InNa3O2 (space group Pmmm), Zn_{In}, site fraction 1/4 by r²SCAN => substitution energy -0.72 eV
zinc-blende ZnO, (110) facet, 6.4-Å-thick slab by HSE06@PBE => electron affinity 4.43 eV; vs expt.: ZnO (phase not stated): electron affinity 4.1 eV (from conduction band level relative to vacuum)
Ba3Sr (space group Fm-3m) by revPBE => transverse speed of sound in a polycrystal 1.989 km/s, elastic Debye temperature 170.0 K
In5As4Sb (space group R3m), Fe_{In} (site 5 of 5), 6.67% Fe substitution by GGA-PBE => lattice constant a 4.401 Å, lattice constant c 54.29 Å, mean distance from the doped site to its 4 nearest neighbours 2.456 Å, change in volume per atom -2.033 %
MgZnBr3Cl (space group P-1) by LDA (remark: doubtful) => hole mass (harmonic mean over directions) 1.157 m_e
SnO (tin(II) oxide) (space group Pmn21), 2D sheet, layer count 3 by PBE+D3(BJ) => mean electron effective mass 0.35 m_e
Au3Mg2 (space group P-3m1) by r²SCAN => density of states within about 0.2 eV of the Fermi level 0.322 states/eV per atom
TiTaRuCo (space group P4mm), (110) facet, 4.3-Å-thick slab by GGA-PBEsol => surface energy 2.26 J/m2
α-ditantalum carbide (space group P-3m1), (10-10) facet, 13.5-Å-thick slab by GGA-PBEsol => work function 3.71 eV
Mg3ZnS4 (space group Pm-3m) by GGA-PBEsol => shear modulus (Hill average) 54.15 GPa, Young's modulus (Hill average) 133.5 GPa, elastic constant C11 156.1 GPa, elastic constant C12 46.98 GPa, elastic constant C44 53.89 GPa
wurtzite MgO (space group P63mc), (10-10) surface, 11.4 Å film by LDA (remark: doubtful: it includes the strain energy of another functional's geometry) => surface energy 1.49 J/m2; vs expt.: MgO (Fm-3m): mean surface energy 1 J/m² (298 K, in vacuum or inert gas)
ScGe2SbTe5 (space group P3m1), neutral Te vacancy (next to 6 Ge), 36-atom cell, from the pure elements by rev-vdW-DF2 => formation energy 2.44 eV
Hf3S3Te2Se (space group P31m) by LDA (remark: doubtful) => density of states within about 0.2 eV of the Fermi level 0.106 states/eV per atom
L11 PtAg, neutral V_{Pt}, cell size N_atoms = 32 by GGA-PBEsol => mean outward shift of the defect site's first shell of neighbours -0.027 Å, largest shift of a host atom 0.068 Å
Te, (001) film, about 10 Å thick by PBE+SOC (remark: doubtful) => density of states within about 0.2 eV of the Fermi level 0.653 states/eV per atom
Ta2WMo2 (space group Fmmm) by GGA-PBEsol => lattice constant a 3.175 Å, lattice constant b 4.566 Å, lattice constant c 22.44 Å, density 15.06 g/cm³, mean distance to the nearest neighbour 2.714 Å, shortest distance between two atoms 2.686 Å
Ga2Al2SnO8 (space group C2/m) by MACE-MPA-0 (machine-learned potential) => shear modulus (Hill average) 75.03 GPa, Young's modulus (Hill average) 191.9 GPa, Poisson's ratio (Hill average) 0.279
wurtzite mercury(II) telluride, (10-10) facet, 4.0-Å-thick slab by PBEsol+D3 => electron affinity 3.50 eV; vs expt.: HgTe (F-43m): electron affinity 5.5 eV
InGaSeTe (space group R3m), 2D sheet, layer number N = 1 by PBE+D3(BJ) (remark: doubtful) => electron affinity 4.45 eV
Ga2AlAsSb2 (space group Imm2), (010) surface, 6.4 Å film by HSE => electron affinity 4.53 eV
Si2CGe (space group P3m1), Sb_{Ge}, site fraction 1/9 by GGA-PBE (remark: doubtful: it includes the strain energy of another functional's geometry) => substitution energy 1.62 eV
MnCoS2 (space group P-3m1) by PET-OMat-S (machine-learned potential) => volume 14.0 Å³/atom
Nb2W3S5Se5 (space group Cm), 2D sheet, layer number N = 1 by PBE+D3(BJ) (remark: doubtful) => electron affinity 5.35 eV
TiTaC2 (space group R-3m), (11-20) surface, 7.7 Å film by PET-OMat-S (machine-learned potential) => surface energy 3.27 J/m2
HfO2 (space group P42/nmc), (100) surface, 5.3 Å film by HSE06@PBE => computed band gap 4.13 eV; vs expt.: bulk HfO2 (phase not stated): band gap 5.6 eV
Mg3Zn2O5 (space group R-3m), neutral Mg_{Zn}, cell size N_atoms = 40 by r2SCAN+D4 => computed widest gap near the Fermi level 3.366 eV, computed gap between filled and empty levels 3.366 eV
SnGeSe4 (space group P2/m) by PBE+D3(BJ) => volume 23.8 Å³/atom
MoRu2Co (space group P4/mmm), Ti_{Mo}, 25% Ti substitution by GGA-PBE => lattice constant a 3.780 Å, lattice constant c 3.742 Å, mean distance from the doped site to its 12 nearest neighbours 2.677 Å, change in volume per atom -0.065 %
ScAgSn (space group P31m), neutral V_{Sc}, cell size N_atoms = 27 by r²SCAN => density of states within about 0.4 eV of the Fermi level 0.373 states/eV per atom
cotunnite (PbCl2) (space group Pnma), (100) surface, 7.5 Å film by PET-MAD-S 1.6 (machine-learned potential) => surface energy 0.47 J/m2
NaInF4 (space group R-3m), Cd_{In}, site fraction 1/4 by GGA-PBEsol => net spin moment of the cell 1 μB, largest spin moment on one atom 0.203 μB
rock-salt zirconium(III) nitride, (110) facet, 8.1-Å-thick slab by MACE-MPA-0 (machine-learned potential) => surface energy 2.40 J/m2